Al4Ge3 (space group R-3m)
functional: r2SCAN
magnetic moment per atom: 0.00 μB/atom